We ran transition-state theory on r²SCAN+rVV10 (no better than guessing on published processes) on the initial uptake of MoCl5 after the inhibitor aniline (100 Pa; a full layer wherever it stays) on pristine NiAl(110) against an amorphous SiO2 surface carrying 4.1 OH groups per nm² (precursor gas at 10 Pa) (remark: this method missed its lab check on sticking probabilities; first steps on ideal surfaces, not a film's selectivity; one patch of a glass that a learned potential made; the limits are for a further step that takes 1 s or no time; the slab has a lower form; this approach missed its lab check on selectivity) and found that its lower-bound log₁₀ uptake-rate ratio, NiAl(110)/SiO2, at 250 °C is -15.2 and its upper limit of log10 of the uptake rate on NiAl(110) over that on SiO2 at 250 °C is -13.6.